rev-vdW-DF2 gives a sheet of In2Sb6Se6TeS5 (remark: doubtful: it includes the strain energy of another functional's geometry) an energy of mixing from InSb3Se3Te3 and InSb3Se3S3 as such sheets of 20.17 meV/atom.